Calculations on the (101) surface of CaAg4 in I4/m (ending in half a plane of Ag over Ca and, on the other side, ending in half a plane of Ag over Ag and Ag) with DFT-r2SCAN yield a surface energy γ̄ (mean of top and bottom surfaces) of 0.92 J/m2 and an average isotropic surface stress (positive = tensile) of 0.8 N/m.
Calculations on Al on Si's site in Zn2SiO4-III in Pnma with r2SCAN with HSE06 band edges (remark: further charges may be stable) yield a full width at half maximum of the emission band at 300 K for electron capture at charge 0 of 0.68 eV.
With DFT-HSE06, we obtain for a selenium-site vacancy paired with lithium on the zinc site in ZnSe a net spin magnetic moment ms at defect charge +1 of 0 μ_B and a net spin magnetic moment ms at defect charge -1 of 0 μ_B.
With r2SCAN with HSE06 band edges, we obtain for an oxygen-site vacancy in SrNb₂V₂O₁₁ in Cm (site 4b at 0.47 0.26 0.74) (remark: further charges may be stable; By its imaginary polar vibration the perfect crystal would distort at 0 K, and these numbers are for the undistorted form) a (+2/+1) CTL above the VBM of 3.25 eV and a (+2/+1) CTL below the CBM of 0.44 eV.
Calculations on an oxygen self-interstitial in beta-Ca₂SiO₄ with r2SCAN with HSE06 band edges (remark: further charges may be stable) yield a full width at half maximum of the emission band at 300 K for electron capture at charge -1 of 0.91 eV.
With r2SCAN+rVV10 with HSE06 band edges, we obtain for a selenium self-interstitial in SrCa₂Se₃ in P-3m1 a no. of unpaired electrons for defect charge +2 of 0.00, a no. of unpaired electrons for defect charge +1 of 1 and a no. of unpaired electrons for defect charge 0 of 0.00.
Calculations on a nitrogen-site vacancy paired with aluminum on the silicon site in Si₂N₂O in Cmc2₁ with DFT-r2SCAN (remark: Al_Si–v_N(+2) can rearrange into a lower defect; Al_Si–v_N can rearrange into a lower defect; v_N(+3) can rearrange into a lower defect; v_N can rearrange into a lower defect) yield a binding energy Eb (energy released on pairing) for Al_{Si}[-1] + V_{N}[+3] -> (Al_{Si}-V_{N})[+2] of 2.79 eV.
With r2SCAN+rVV10 with HSE06 band edges, we obtain for interstitial Ag in BaAgSb in P63/mmc a (+1/-1) CTL above the VBM of 0.35 eV and a (+1/-1) CTL below the CBM of 0.15 eV.
With DFT-r2SCAN, we obtain for Ca₃Sn₂O₇(1 1 0) surface in Cmc2₁ (top layer O (out of CaO), then Ca (out of CaO) and SnO₂) a specific surface energy of 1.3 J/m2.
Calculations on magnesium on the yttrium site in Ba₂Y₂O₅ in C2/m (in the growth that favours it most) with r2SCAN with HSE06 band edges yield a formation energy with the Fermi level at midgap of 0.66 eV.
With DFT-HSE06, we obtain for a random substitutional alloy of CuAlₓGa₁₋ₓS₂ (x = 0.75) in I-42d a calculated SOC-corrected band gap of 2.79 eV and a calculated bowing parameter b of the energy gap of 0.56 eV.
Calculations on trirutile LiFe₂F₆(1 0 0) surface in P4₂nm (top layer 3 F, then LiFe₂) with r2SCAN+U yield a specific surface energy of 0.7 J/m2.
With r2SCAN+rVV10 with HSE06 band edges, we obtain for fluorine on the tellurium site in Hg₂ZnTe₃ in Cc (site 4a at 0.12 0.43 0.36, in the growth that favours it most) (remark: further charges may be stable) a ΔEf(q = +1) with the Fermi energy at the VBM of 1.01 eV and a ΔEf(q = -1) with the Fermi energy at the VBM of 2.14 eV.
Calculations on an oxygen-site vacancy in BaAl₄O₇ in Pnma (site 8d at 0.11 0.61 0.65, in the growth that favours it most) with r2SCAN with HSE06 band edges (remark: further charges may be stable) yield a ΔEf(q = +2) with the Fermi energy at the VBM of -7.08 eV, a ΔEf(q = +1) with the Fermi energy at the VBM of -2.65 eV and a ΔEf(q = 0) with the Fermi energy at the VBM of 0.74 eV.
With DFT-HSE06, we obtain for Sr₂SiTe₂S₂(1 0 -1) surface in P2₁/m (top layer Sr, then Te, from the bulk band edges) an ionization energy of 4.3 eV.
With DFT-r2SCAN, we obtain for the (10-1) surface of Ca2AlTaO6 in P21/c (ending in 2 O over O) a specific surface energy of 1.6 J/m2.
With DFT-r2SCAN, we obtain for α-LaS₂(1 0 -1) surface in P2₁/c (top layer La, then S) a perpendicular relaxation of the outermost lanthanum atoms away from the slab's central plane of -0.37 Å.
With DFT-r2SCAN, we obtain for CuO(1 1 2) surface in P4₂/mmc (top layer CuO, then CuO, from the bulk band edges) an EA of 4.7 eV.
Calculations on migration of the calcium vacancy in Ca₂Pt₂Al in C2/c (path: the easiest) with r2SCAN on a learned potential's paths yield a migration barrier of 0.84 eV.
Calculations on Ba migration by the vacancy mechanism in Ba4HfO6 in R-3c (charge: 2, path: the easiest) with r2SCAN on a learned potential's paths yield a migration barrier of 1.85 eV.
Calculations on a (1 0 0) slab of BGO (Bi₄Ge₃O₁₂) (top layer a half layer of Ge, then 2 O, from the bulk band edges) with DFT-HSE06 yield an ionization energy of 7.0 eV.
With DFT-HSE06, we obtain for the (001) surface of ScWN3 in P21/m (ending in N over W, from the bulk band edges) an ionization energy of 6.7 eV.
Calculations on GaTe in P6₃/mmc with r2SCAN+rVV10 yield an electron affinity of an isolated layer of 3.70 eV, an overall nucleus-to-nucleus thickness of the 2D sheet of 4.94 Å, a relaxation strain of the exfoliated layer of 0.0 %, a centre-to-centre layer separation in the crystal of 8.49 Å and a shortest interlayer contact distance d_min of 4.26 Å.
With r2SCAN+rVV10, we obtain for a neutral Ge vacancy in Ba3GeO in Pnma (Ge-rich) a formation energy E_f of 2.8 eV.
Calculations on Ca₂RuO₄(1 0 0) surface in P2₁/c (top layer O, then Ca) with DFT-r2SCAN yield a μ_loc (topmost Ru atoms) of 1.12 μ_B.
With DFT-r2SCAN, we obtain for a dilute Cr impurity in Al (remark: it replaces Al) a heat of solution with respect to the pure elemental solute of -0.38 eV, a solution energy at the solubility limit of 0.42 eV, a change in volume on solute incorporation of -3.2 Å³ per solute atom and a magnetic moment of the solute atom of 3.0 μ_B.
With DFT-r2SCAN, we obtain for Mg₅Pt₄Au(1 0 1) surface in P4/mmm (top layer MgPt, then MgPt and MgAu) an E_vac − EF of 3.7 eV.
Calculations on Ti₅TaC₄(2 0 -1) surface in C2/m (top layer a half layer of Ti, then Ti and 2 C) with DFT-r2SCAN yield a specific surface energy of 3.0 J/m2.
Calculations on tantalum on the zirconium site paired with strontium on the zirconium site in baddeleyite (ZrO₂) with PBE0 yield a binding energy Eb (energy released on pairing) for Sr_{Zr}[-2] + Ta_{Zr}[+1] -> (Sr_{Zr}-Ta_{Zr})[-1] of 0.52 eV and a binding energy Eb (energy released on pairing) for Sr_{Zr}[-2] + Ta_{Zr}[0] -> (Sr_{Zr}-Ta_{Zr})[-2] of 0.17 eV.
With DFT-HSE06, we obtain for ordered Ga₁.₇₅Al₀.₂₅O₃(1 1 0) surface in P-1 (top layer Ga₃AlO₈, then 4 Ga, from the bulk band edges) an ionization energy of 8.0 eV.
Calculations on the (111) surface of C20H28CoNa2O26 in P-1 (ending in HO3 over CH5O, from the bulk band edges) with DFT-HSE06 yield an ionization energy of 6.6 eV.
With r2SCAN+rVV10, we obtain for Ba₈RhPt₃ in R-3m an E_exf per unit area of 31.6 meV/Å^2, an energy per atom required to isolate a layer from the bulk of 189 meV per atom, a monolayer DOS at EF of 0.85 per eV per atom, a Φ_monolayer of 2.25 eV and an overall nucleus-to-nucleus thickness of the 2D sheet of 3.24 Å.